When ZrN (NaCl type, Fm-3m) is measured, the density is 7.349 g/cm³ (X-ray density).
Q: What does DFT-PBEsol give for ZrN (space group P6$_3$/mmc)?
A: The cell parameter a is 3.163 Å, the lattice constant c is 5.442 Å, the ρ is 7.413 g/cm³, the avg. NN distance r$_{NN}$ is 2.277 Å and the mean N–neighbor distance (6 nearest neighbors) is 2.277 Å.

Q: What does DFT-PBEsol give for As substituting for Te (site 2 of 3) in Ge4STe3 (space group Pm) (16.7% As)?
A: The cell parameter a is 4.187 Å, the b lattice parameter is 4.030 Å, the lattice constant c is 11.34 Å, the average distance from the dopant site to its 6 nearest neighbors is 2.822 Å and the change in average atomic volume is -4.129 %.